Computed values

Calculations on Cs2KF3 [No. 139] with DFT (r2SCAN) yield a ΔHf of -2.56 eV atom⁻¹.